DFT results

| Formula | Space group | Case | Functional | Remark | Result |
|---|---|---|---|---|---|
| ZnSe | F-43m | Ag on Zn's site at the coherent twin boundary on (111), a rotation twin, charge -1 | r2SCAN meta-GGA | - | Bader charge of Ag at the site nearest the fault plane 0.30 e; nearest-neighbour distance of Ag at the site closest to the fault plane 2.594 Å; Bader charge of Ag far from the fault 0.30 e; shortest bond length of Ag in the bulk-like region away from the fault 2.591 Å |
| silver interstitial in amorphous Na<sub>2</sub>Si<sub>2</sub>O<sub>5</sub> | - | defect charge 0, ensemble average over cells | r2SCAN meta-GGA | a learned potential made the glass | Bader charge on the silver (Ag) atom at the migration transition state 0.23 e; net spin moment at the transition state of migration 1 μB; closest-atom distance from Ag in the transition-state configuration for migration 2.20 Å; host strain energy at the saddle point of the hop 1.08 eV |
| RuAl | Pm-3m | Ag on Ru's site | r2SCAN meta-GGA | - | Bader charge on Ag -1.01 e; atomic magnetic moment of silver 0.0 μB; Ω<sub>rel</sub> 3.6 Å³; d<sub>min</sub>(Ag-Al) 2.69 Å; d<sub>min</sub>(Ag-Ru) 2.95 Å |
| silver interstitial in amorphous Ta<sub>2</sub>N | - | starting positions at the largest voids, after relaxation, mean over sites | r2SCAN meta-GGA | a learned potential made the glass | net Bader charge on Ag at the saddle point of the lowest-barrier jump -0.52 e; volume assigned to silver by Bader partitioning at the transition state of the lowest-activation-energy hop 18.8 Å³; μ(Ag) at the saddle point, lowest-barrier hop 0.0 μB; distance from Ag to its nearest atom at the easiest hop's saddle 2.38 Å |
| Ag adatom on a free-standing 1T-SnS<sub>2</sub> monolayer containing a single top-layer S vacancy | - | deposited from above, final relaxed position | r2SCAN+rVV10 | - | Bader charge of Ag 0.01 e; Hirshfeld spin population of Ag, N↑ − N↓ 0.04 μB; spin moment of the whole cell (N↑ − N↓) 1 μB; d<sub>min</sub>(Ag–Sn) 2.80 Å |
| rhodium metal (Rh) | Fm-3m, No. 225 | vacancy-assisted Ag migration, substitutional on the Rh site, paired with V_Rh | r2SCAN meta-GGA | - | Bader atomic charge of silver in the transition-state configuration 0.07 e; m_Ag at the TS 0.0 μB; relaxation volume at the saddle point 1.3 Å³; closest Ag-Rh contact in the saddle-point configuration 2.68 Å |
| nickel monosilicide (NiSi) | Pnma, No. 62 | vacancy-assisted Ag migration, Ni sublattice, paired with V_Ni, lattice parameters b < a < c | r2SCAN meta-GGA | - | Bader atomic charge of silver in the transition-state configuration -0.45 e; m_Ag at the TS 0.0 μB; relaxation volume at the saddle point 8.8 Å³; closest Ag-Si contact in the saddle-point configuration 2.42 Å; closest Ag-Ni contact in the saddle-point configuration 2.64 Å |
| Ag/1H-MoS<sub>2</sub> monolayer with one upper-face S monovacancy (one Ag atom, no substrate) | - | adsorption site on approach from below | r2SCAN+rVV10 | - | Bader charge of Ag 0.56 e; Hirshfeld spin population of Ag, N↑ − N↓ 0.00 μB; spin moment of the whole cell (N↑ − N↓) 1 μB; d<sub>min</sub>(Ag–S) 2.60 Å |
| silver interstitial in amorphous MoN | - | starting positions at the largest voids, after relaxation, mean over sites | r2SCAN meta-GGA | a learned potential made the glass | q<sub>Bader</sub>(Ag) at the energy minimum 0.28 e; volume of the Bader basin of Ag at its resting site 15.8 Å³; magnetic moment of Ag at its equilibrium site 0.0 μB; nearest-neighbour distance from Ag at its equilibrium position 2.26 Å |
| cobalt disilicide (CoSi<sub>2</sub>) | Fm-3m, No. 225 | vacancy-assisted Ag migration, substitutional on the Si site, paired with V_Si | r2SCAN meta-GGA | a structure wasn't relaxed in its final electronic state | Bader charge of Ag in the lowest-energy configuration -0.08 e; m_Ag, lowest-energy state 0.0 μB; relaxation volume in the lowest-energy state -4.0 Å³; nearest silver-cobalt separation in the lowest-energy state 2.57 Å; nearest silver-silicon separation in the lowest-energy state 2.58 Å |
| amorphous TaB<sub>2</sub> with one Ta atom replaced by Ag | - | arithmetic mean over sites | r2SCAN meta-GGA | a learned potential made the glass | Bader charge of Ag 0.07 e; volume enclosed by the zero-flux surfaces around Ag 14.3 Å³; on-site magnetic moment of Ag 0.0 μB; distance from Ag to its nearest neighbor 2.23 Å |
| copper dialuminide (CuAl<sub>2</sub>) | I4/mcm, No. 140 | vacancy-assisted Ag migration, substitutional on the Al site, paired with V_Al | r2SCAN meta-GGA | - | Bader charge of Ag in the lowest-energy configuration -0.27 e; m_Ag, lowest-energy state 0.0 μB; relaxation volume in the lowest-energy state -3.5 Å³; nearest silver-copper separation in the lowest-energy state 2.76 Å; nearest silver-aluminum separation in the lowest-energy state 2.90 Å |